First-principles data

Formula, Symmetry, System, Method, Result
dry ice (CO2), -, -, HSE06, theoretical band gap 8.73 eV
AsCoHf, F-43m, -, HSE06, theoretical least direct gap 2.35 eV
Mg5SiSb, P4/mmm, -, r2SCAN, magnetic moment 0.00 μB per atom
Al3C4GaMg2, P-3m1, -, HSE06, "electronic permittivity 7.44; lowest optical vibration at Γ 153 cm⁻¹; highest vibration at Γ, with the longitudinal shift 829 cm⁻¹"
Cs2SnTe6Zn3, C2/c, -, r2SCAN+rVV10, magnetic moment 0.00 μB per atom
C3Mo2U2, C2/m, (31-1) surface plane, PBEsol, surface energy 2.21 J/m²
BaCa2Cd6P6, P-31m, -, r2SCAN, volume 23.6 Å³ per atom
columbite-type CaNb2O6, -, -, HSE06, theoretical least direct gap 5.42 eV; theoretical band gap with spin-orbit coupling 5.33 eV
C2CdN4Zn, I2_12_12_1, -, HSE06, theoretical band gap 4.11 eV
Cu3In6SiTe13Tl, P1, -, Boltzmann equation in r2SCAN+rVV10, "share of the lattice thermal conductivity that is tunnelling between modes at 300 K by the Boltzmann equation in r2SCAN 32.00 %; ratio of the best direction's lattice thermal conductivity to the worst's at 300 K by the Boltzmann equation in r2SCAN 1.28; lattice thermal conductivity in its worst direction at 300 K by the Boltzmann equation in r2SCAN 0.32 W/(m K); mean width of the phonons, as a share of their frequency, at 300 K by the Boltzmann equation in r2SCAN 3.30 %; mean lattice thermal conductivity in r2SCAN with dispersion forces at 300 K 0.37 W/(m K)"
ilmenite-type O3TiZn, -, -, a symmetry test for polarity (on r2SCAN's structure), ideal switching field 0 MV/cm
Cu5Sc3Se7, P3, -, HSE06, theoretical band gap 1.49 eV
Ba2KNb2O12PbTi2, P-4m2, -, "r2SCAN, with independent particles", film's extinction coefficient k at 248 nm 1.41; film's refractive index n at 248 nm 2.72
In2Pt15Sn2Th, P2/m, -, r2SCAN, magnetic moment 0.00 μB per atom
Ag2ZnO2, C2/c, -, strained cells' stresses (r2SCAN), "longitudinal modulus, as AMSET was given it 88 GPa"
CaY2Te3, Immm, -, r2SCAN, width of the clear window above the lowest plasmon 0.00 eV; width of the hyperbolic range of photon energy 0.00 eV; chroma C* 18; lightness L* 39; redness a* 13; yellowness b* -13
FeO16Pt12, Fm-3, -, r2SCAN+U, bulk modulus 232 GPa
Pd2S6Sn, P-3m1, -, r2SCAN+rVV10, density 4.72 g/cm³; energy above competing phases 79 meV/atom; cohesive energy 3.75 eV/atom
SeTe2, P2_12_12, "temperature: 300, bands: hse06, carriers: holes, doping: 19", "strained cells' levels (r2SCAN, without spin-orbit coupling)", holes' deformation potential 1.6 eV
PbGaSbO6, P42nm, -, r2SCAN, density 7.75 g/cm³; energy above competing phases 15 meV/atom; cohesive energy 4.31 eV/atom
Tl2Ta4O11, C2/c, -, "Meep, on r2SCAN with the gap of HSE06", efficiency of a flat lens's zone at 532 nm 58 %
Ca2(O2)F2, P21/m, -, BSE on r2SCAN, linear dichroism of the O K edge 15.89 Mb; depth of the O K edge's first peak under the conduction band by the Bethe-Salpeter equation 4.9 eV
SnGe2Si3, P-3m1, -, HSE06, theoretical least direct gap 0.38 eV
Al10MgO16, R3m, -, r2SCAN, volume 9.3 Å³ per atom